Calculated properties

- CrMo3C2N2 (space group P-6m2, #187): PBEsol calculated band gap 0.00 eV